First-principles data

Task: estimate the DFT-PBEsol result for LaMgNi₂Ga₂ (space group #164) (at 3 GPa).
Answer: average volume per atom 17.0 A^3/atom

Q: What does DFT-r2SCAN give for Sc₄BiAs₂Te (space group #65)?
A: The average distance from As to its 6 nearest neighbors is 2.861 Å.

Task: estimate the r²SCAN+D3(BJ)-ATM result for ZnAl4As4S (space group R3m).
Answer: static relative permittivity 10.1

Q: What does DFT-HSE06 give for LiRh₂In (space group #225)?
A: The average volume per atom is 14.7 A^3/atom.